Computed values

Cu2ZnSnS4 (space group I-4), Nb substituting for Sn, 1 in 4 by PW91 (remark: doubtful: it includes the strain energy of another functional's geometry) → substitution energy -0.57 eV